Calculations on A15 Nb3Sn (start: r²SCAN) with G0W0 from r2SCAN yield a lifetime of electrons at 2 eV by G0W0 of 8.1 fs, an inelastic mean free path of electrons at 2 eV by G0W0 of 4.4 nm, a lifetime of holes at 2 eV by G0W0 of 3.7 fs, an inelastic mean free path of holes at 2 eV by G0W0 of 0.9 nm and an inelastic mean free path of electrons at 5 eV by G0W0 of 0.69 nm. Calculations on the (101) surface of TiIrSi [Pnma] with r²SCAN yield a work function of 4.18 eV. Calculations on MoCr3(001) surface [Cmcm, No. 63] (spin-unpolarized) with DFT-LDA yield a surface energy of 3.42 J/m². With r²SCAN, we obtain for Ag2InGaO4 [P-3m1, No. 164] a volume of 13.3 Å³ per atom. With Boltzmann equation in PET-OMat, on a structure that the potential relaxed and DFT didn't, with Cr's mass set to 69.7, we obtain for Sr3ScCrO6 [R-3c, No. 167] (temperature: 300, mass of: Cr, mass: 69.7) (remark: without scattering by spins) a mean lattice thermal conductivity at 300 K by the Boltzmann equation in a learned potential, with one element's mass changed of 5.97 W/(m K), a lattice thermal conductivity in its best direction at 300 K by the Boltzmann equation in a learned potential, with one element's mass changed of 9.24 W/(m K), a lattice thermal conductivity in its worst direction at 300 K by the Boltzmann equation in a learned potential, with one element's mass changed of 4.33 W/(m K), a ratio of the best direction's lattice thermal conductivity to the worst's at 300 K by the Boltzmann equation in a learned potential, with one element's mass changed of 2.13, a mean lattice thermal conductivity with one isotope of each element at 300 K by the Boltzmann equation in a learned potential, with one element's mass changed of 6.00 W/(m K) and a lattice thermal conductivity along a at 300 K by the Boltzmann equation in a learned potential, with one element's mass changed of 4.33 W/(m K). With r2SCAN+rVV10, we obtain for the (31-1) surface of Nb2CuSi2 [C2/m] a work function of 4.50 eV. With r2SCAN+rVV10, we obtain for Hf2Te [C2/m, No. 12] a volume of 23.7 Å³ per atom. Calculations on KLiTe [P4/nmm] with r²SCAN yield a lattice thermal conductivity along a at 300 K by the Boltzmann equation in r2SCAN of 2.82 W/(m K), a lattice thermal conductivity along b at 300 K by the Boltzmann equation in r2SCAN of 2.82 W/(m K), a lattice thermal conductivity along c at 300 K by the Boltzmann equation in r2SCAN of 1.46 W/(m K), a free path beyond which half of the heat is carried at 300 K by the Boltzmann equation in r2SCAN of 17.3 nm, a mean lattice thermal conductivity with one isotope of each element at 300 K by the Boltzmann equation in r2SCAN of 2.45 W/(m K) and a share of the heat-carrying phonons' scattering that is by four-phonon collisions at 300 K by the Boltzmann equation in r2SCAN of 17.1 %. Calculations on Pt4Si(113) surface [P4/nmm, No. 129] with r2SCAN+rVV10 yield a surface energy of 1.99 J/m². Calculations on Ba2CuGe2O7 [P-421m] with r2SCAN+U yield a volume of 16.4 Å³ per atom. Calculations on HgZn3Te4(100) surface [Pmn21, No. 31] with r²SCAN yield a surface energy of 0.22 J/m². When SnS2 (P-3m1) is measured, the formation enthalpy is -167 kJ/mol (298 K). Calculations on 1T-SnS2 with r2SCAN+rVV10 yield a formation energy of -0.52 eV per atom.